orthorhombic CdHg3Se4 (Pmn21, No. 31), phosphorus replacing selenium (PSe) (site 1 of 3), 1 of 16 replaced by rSCAN (remark: doubtful) -> total spin moment per cell 0.048 μ_B, largest on-site spin moment 0.005 μ_B